When BaHgSnP2 (Cc, #9) is calculated with r²SCANh, the ΔHf is -0.59 eV/atom.

When NdCu2Ga2 (I4/mmm, #139) is calculated with r2SCAN, the ΔHf is -0.49 eV/atom.

When pyrolusite (MnO2) is calculated with HSE06, the ΔHf is -1.63 eV/atom. Experiment gives MnO2 (P42/mnm) a formation enthalpy of -520.9 kJ/mol (pyrolusite, 298 K).

When MgZnS2 (P-4m2, #115) is calculated with HSE06, the ΔHf is -1.26 eV/atom.

We ran r²SCAN+rVV10 on CdAl2SiN4 (Pnma, #62) and found that its ΔHf is -1.19 eV/atom.

We ran r2SCAN on NaCoPtO4 (Pmmn, #59) and found that its ΔHf is -1.21 eV/atom.

When SiTe2O8 (C2, #5) is calculated with HSE06, the ΔHf is -1.35 eV/atom.

We ran r²SCAN+U on NiAu3O6 (R-3m) and found that its ΔHf is -0.38 eV/atom.

When Na5Ca2N (R-3m, #166) is calculated with r2SCAN, the ΔHf is -0.33 eV/atom.

We ran r2SCAN on SiC3 (P4_2/nmc, #137) and found that its ΔHf is 0.85 eV/atom.

We ran r2SCAN on V3ZnC2 (P63/mmc) and found that its ΔHf is -0.50 eV/atom.

When Sc8O (P-3m1) is calculated with r2SCAN, the ΔHf is -0.70 eV/atom.

We ran r²SCAN+rVV10 on Zr4TeS11 (Pm, #6) and found that its ΔHf is -1.39 eV/atom.

We ran r2SCAN on Ti3Sb4O12 (I-43d) and found that its ΔHf is -2.28 eV/atom.

When GeSi5 (I-4m2, #119) is calculated with r²SCAN+rVV10, the ΔHf is 0.01 eV/atom.

When Nb3MoC4 (Pm-3m) is calculated with r2SCAN, the ΔHf is -0.43 eV/atom.